Simulation summary

Mo3B2 in P4/mbm, cell and coordinates from the r²SCAN meta-GGA | r²SCAN+SOC + Boltzmann transport with a constant mean free path (remark: the same calculation in r2SCAN missed its lab check) | apparent Hall density at T = 295 K based on the magnitude of the average RH 5.60 ×10²² cm⁻³ | Hall mobility at 295 K divided by the mean free path in nm 1.23 cm² V⁻¹ s⁻¹
TlS in R-3m, cell and coordinates from the r²SCAN meta-GGA | r²SCAN+SOC + Boltzmann transport with a constant mean free path (remark: the same calculation in r2SCAN missed its lab check; without dispersion, so weakly bound layers or chains may lie too far apart; its Fermi surface is small, so slight doping could change this greatly; it has a gap, or nearly one, in some functional, so may be no metal; so anisotropic that a polycrystal's value can lie far from the mean) | apparent Hall density at T = 295 K based on the magnitude of the average RH 0.0356 ×10²² cm⁻³ | Hall mobility at 295 K divided by the mean free path in nm 6.39 cm² V⁻¹ s⁻¹
Pd5InSe in P4/mmm, r2SCAN structure | r²SCAN+SOC + Boltzmann transport with a constant mean free path (remark: the same calculation in r2SCAN missed its lab check) | apparent Hall density at T = 295 K based on the magnitude of the average RH 1.20 ×10²² cm⁻³ | Hall mobility at 295 K divided by the mean free path in nm 2.72 cm² V⁻¹ s⁻¹
Sc2Pt in Pnma, r2SCAN structure, axes b < a < c | PBEsol + Boltzmann transport with a constant mean free path (remark: the same calculation in r2SCAN missed its lab check; so anisotropic that a polycrystal's value can lie far from the mean) | apparent Hall density at T = 295 K based on the magnitude of the average RH 9.17 ×10²² cm⁻³ | Hall mobility at 295 K divided by the mean free path in nm 0.329 cm² V⁻¹ s⁻¹
Pd5HgSe in P4/mmm, cell and coordinates from the r²SCAN meta-GGA | r²SCAN + Boltzmann transport with a constant mean free path (remark: this method missed its lab check) | apparent Hall density at T = 295 K based on the magnitude of the average RH 1.63 ×10²² cm⁻³ | Hall mobility at 295 K divided by the mean free path in nm 1.45 cm² V⁻¹ s⁻¹
LaOs2Si2 in I4/mmm, cell and coordinates from the r²SCAN meta-GGA | r²SCAN+SOC + Boltzmann transport with a constant mean free path (remark: the same calculation in r2SCAN missed its lab check; so anisotropic that a polycrystal's value can lie far from the mean) | apparent Hall density at T = 295 K based on the magnitude of the average RH 2.08 ×10²² cm⁻³ | Hall mobility at 295 K divided by the mean free path in nm 1.84 cm² V⁻¹ s⁻¹
LuNiBC in P4/nmm, cell and coordinates from the r²SCAN meta-GGA | HSE06 + Boltzmann transport with a constant mean free path (remark: the same calculation in r2SCAN missed its lab check) | apparent Hall density at T = 295 K based on the magnitude of the average RH 1.21 ×10²² cm⁻³ | Hall mobility at 295 K divided by the mean free path in nm 2.22 cm² V⁻¹ s⁻¹
Re2C in P6_3/mmc, cell and coordinates from the r²SCAN meta-GGA | r²SCAN+SOC + Boltzmann transport with a constant mean free path (remark: the same calculation in r2SCAN missed its lab check; so anisotropic that a polycrystal's value can lie far from the mean) | apparent Hall density at T = 295 K based on the magnitude of the average RH 16.3 ×10²² cm⁻³ | Hall mobility at 295 K divided by the mean free path in nm 0.345 cm² V⁻¹ s⁻¹
SrPtGe3 in I4mm, cell and coordinates from the r²SCAN meta-GGA | r²SCAN + Boltzmann transport with a constant mean free path (remark: this method missed its lab check; the bands' parts of the mean Hall coefficient nearly cancel, so unequal scattering could change even its sign) | apparent Hall density at T = 295 K based on the magnitude of the average RH 3.59 ×10²² cm⁻³ | Hall mobility at 295 K divided by the mean free path in nm 0.989 cm² V⁻¹ s⁻¹
CaGaSn in P6_3/mmc, cell and coordinates from the r²SCAN meta-GGA | PBEsol + Boltzmann transport with a constant mean free path (remark: the same calculation in r2SCAN missed its lab check) | apparent Hall density at T = 295 K based on the magnitude of the average RH 0.216 ×10²² cm⁻³ | Hall mobility at 295 K divided by the mean free path in nm 4.06 cm² V⁻¹ s⁻¹
LaRh in Cmcm, r2SCAN-optimized geometry with lattice parameters a < c < b | r²SCAN + Boltzmann transport with a constant mean free path (remark: this method missed its lab check; the bands' parts of the mean Hall coefficient nearly cancel, so unequal scattering could change even its sign) | apparent Hall density at T = 295 K based on the magnitude of the average RH 1.25 ×10²² cm⁻³ | Hall mobility at 295 K divided by the mean free path in nm 1.75 cm² V⁻¹ s⁻¹
TaPt3 in Pmmn, r2SCAN-optimized geometry with lattice parameters a < c < b | PBEsol + Boltzmann transport with a constant mean free path (remark: the same calculation in r2SCAN missed its lab check; so anisotropic that a polycrystal's value can lie far from the mean) | apparent Hall density at T = 295 K based on the magnitude of the average RH 2.55 ×10²² cm⁻³ | Hall mobility at 295 K divided by the mean free path in nm 1.58 cm² V⁻¹ s⁻¹
YZn5 in P6/mmm, cell and coordinates from the r²SCAN meta-GGA | PBEsol + Boltzmann transport with a constant mean free path (remark: the same calculation in r2SCAN missed its lab check) | apparent Hall density at T = 295 K based on the magnitude of the average RH 2.87 ×10²² cm⁻³ | Hall mobility at 295 K divided by the mean free path in nm 1.55 cm² V⁻¹ s⁻¹
SrCu4As2 in R-3m, cell and coordinates from the r²SCAN meta-GGA | PBEsol + Boltzmann transport with a constant mean free path (remark: the same calculation in r2SCAN missed its lab check) | apparent Hall density at T = 295 K based on the magnitude of the average RH 4.78 ×10²² cm⁻³ | Hall mobility at 295 K divided by the mean free path in nm 0.502 cm² V⁻¹ s⁻¹
orthorhombic CuTe, structure optimized with r2SCAN, axes chosen so that c > b > a | r²SCAN + Boltzmann transport with a constant mean free path (remark: this method missed its lab check; without dispersion, so weakly bound layers or chains may lie too far apart; the lattice has imaginary phonons at 295 K in one or more functionals; so anisotropic that a polycrystal's value can lie far from the mean; numerically unsure, as it hardly conducts in one direction) | apparent Hall density at T = 295 K based on the magnitude of the average RH 5.99 ×10²² cm⁻³
NbNiAs in Pnma, structure optimized with r2SCAN, axes chosen so that c > a > b | PBEsol + Boltzmann transport with a constant mean free path (remark: the same calculation in r2SCAN missed its lab check) | apparent Hall density at T = 295 K based on the magnitude of the average RH 0.473 ×10²² cm⁻³ | Hall mobility at 295 K divided by the mean free path in nm 2.86 cm² V⁻¹ s⁻¹
LuRuGe in Pnma, structure optimized with r2SCAN, axes chosen so that c > a > b | PBEsol + Boltzmann transport with a constant mean free path (remark: the same calculation in r2SCAN missed its lab check; so anisotropic that a polycrystal's value can lie far from the mean) | apparent Hall density at T = 295 K based on the magnitude of the average RH 1.28 ×10²² cm⁻³ | Hall mobility at 295 K divided by the mean free path in nm 3.29 cm² V⁻¹ s⁻¹
WNiP2 in P63/mmc, r2SCAN structure | HSE06 + Boltzmann transport with a constant mean free path (remark: the same calculation in r2SCAN missed its lab check) | apparent Hall density at T = 295 K based on the magnitude of the average RH 1.53 ×10²² cm⁻³ | Hall mobility at 295 K divided by the mean free path in nm 1.64 cm² V⁻¹ s⁻¹
SrCu2Sb2 in P4/nmm, cell and coordinates from the r²SCAN meta-GGA | r²SCAN + Boltzmann transport with a constant mean free path (remark: this method missed its lab check; so anisotropic that a polycrystal's value can lie far from the mean) | apparent Hall density at T = 295 K based on the magnitude of the average RH 1.13 ×10²² cm⁻³ | Hall mobility at 295 K divided by the mean free path in nm 2.87 cm² V⁻¹ s⁻¹
Pt5CdAs in P4/mmm, cell and coordinates from the r²SCAN meta-GGA | r²SCAN + Boltzmann transport with a constant mean free path (remark: this method missed its lab check) | apparent Hall density at T = 295 K based on the magnitude of the average RH 1.16 ×10²² cm⁻³ | Hall mobility at 295 K divided by the mean free path in nm 3.50 cm² V⁻¹ s⁻¹
TaNiTe2 in Pmna, DFT structure at the r2SCAN level, a axis longest and c shortest | PBEsol + Boltzmann transport with a constant mean free path (remark: the same calculation in r2SCAN missed its lab check; without dispersion, so weakly bound layers or chains may lie too far apart; so anisotropic that a polycrystal's value can lie far from the mean) | apparent Hall density at T = 295 K based on the magnitude of the average RH 2.65 ×10²² cm⁻³ | Hall mobility at 295 K divided by the mean free path in nm 0.643 cm² V⁻¹ s⁻¹
Au2Ga in Cmc21, r2SCAN structure, axes a < c < b | r²SCAN+SOC + Boltzmann transport with a constant mean free path (remark: the same calculation in r2SCAN missed its lab check) | apparent Hall density at T = 295 K based on the magnitude of the average RH 2.36 ×10²² cm⁻³ | Hall mobility at 295 K divided by the mean free path in nm 1.02 cm² V⁻¹ s⁻¹
Ti2InN MAX phase, cell and coordinates from the r²SCAN meta-GGA | PBEsol + Boltzmann transport with a constant mean free path (remark: the same calculation in r2SCAN missed its lab check) | apparent Hall density at T = 295 K based on the magnitude of the average RH 1.68 ×10²² cm⁻³ | Hall mobility at 295 K divided by the mean free path in nm 2.08 cm² V⁻¹ s⁻¹
SrRh6As4 in P-6m2, cell and coordinates from the r²SCAN meta-GGA | r²SCAN+SOC + Boltzmann transport with a constant mean free path (remark: the same calculation in r2SCAN missed its lab check) | apparent Hall density at T = 295 K based on the magnitude of the average RH 10.4 ×10²² cm⁻³ | Hall mobility at 295 K divided by the mean free path in nm 0.311 cm² V⁻¹ s⁻¹